Calculated properties

Rb₂CoTe₃O₁₂ (R3̄m, no. 166) by r2SCAN meta-GGA => magnetic moment 0.00 Bohr magnetons per atom
hcp Ho (P63/mmc) by PBE0 (remark: 4f moments left out) => magnetic moment 0.69 Bohr magnetons per atom; vs observed: saturation moment per atom = 10.34 μB (magnetization)
WAl4 (Cm) by HSEsol => magnetic moment 0.00 Bohr magnetons per atom
Ba₈MgAu₄ (C2/m, no. 12) by r2SCAN meta-GGA => magnetic moment 0.03 Bohr magnetons per atom
Ba₆RhAu₂In (R3, no. 146) by r2SCAN meta-GGA => magnetic moment 0.02 Bohr magnetons per atom
BiCrS₂ (P2/c, no. 13) by r2SCAN meta-GGA => magnetic moment 0.00 Bohr magnetons per atom
K2CeBiTe4 (P2/m) by r2SCAN+rVV10 => magnetic moment 0.00 Bohr magnetons per atom
Fr2BiF6 (P-3m1) by r2SCAN meta-GGA => magnetic moment 0.00 Bohr magnetons per atom
Ca₈N₅ (F4̄3m, no. 216) by r2SCAN meta-GGA => magnetic moment 0.00 Bohr magnetons per atom
CaCoO(AsO4) (P212121) by r2SCAN+U => magnetic moment 0.00 Bohr magnetons per atom
Li₂PaSnSe₄ (P2/m, no. 10) by r2SCAN meta-GGA => magnetic moment 0.00 Bohr magnetons per atom
α-dysprosium by B3LYP (remark: 4f moments left out) => magnetic moment 0.60 Bohr magnetons per atom; vs observed: saturation moment per atom = 10.33 μB
α-lithium iridate by rVV10 => magnetic moment 0.00 Bohr magnetons per atom
Ba6IrSe2Br3 (C2/m) by r2SCAN+rVV10 => magnetic moment 0.00 Bohr magnetons per atom
Rh₂CoAl (Fm3̄m, no. 225) by r2SCAN meta-GGA => magnetic moment 0.78 Bohr magnetons per atom
Cs₆YS₄ (P6₃mc, no. 186) by r2SCAN+rVV10 => magnetic moment 0.00 Bohr magnetons per atom
CsSrNpBr6 (Cc) by r2SCAN+rVV10 => magnetic moment 0.44 Bohr magnetons per atom
KNaBiCl₆ (P312, no. 149) by r2SCAN+rVV10 => magnetic moment 0.00 Bohr magnetons per atom
Ti₂Pd₃Al (P2/m, no. 10) by r2SCAN meta-GGA => magnetic moment 0.27 Bohr magnetons per atom
TaSe₄Cl₆ (P1̄, no. 2) by r2SCAN+rVV10 => magnetic moment 0.00 Bohr magnetons per atom
Mn2O2Se (I4/mmm) by r2SCAN meta-GGA => magnetic moment 0.00 Bohr magnetons per atom
Ba₅Sb (P4/mmm, no. 123) by r2SCAN meta-GGA => magnetic moment 0.00 Bohr magnetons per atom
Li₂MgPaS₄ (I4̄m2, no. 119) by r2SCAN meta-GGA => magnetic moment 0.00 Bohr magnetons per atom
CoTcO₄Br (P1̄, no. 2) by r2SCAN+U+rVV10 => magnetic moment 0.00 Bohr magnetons per atom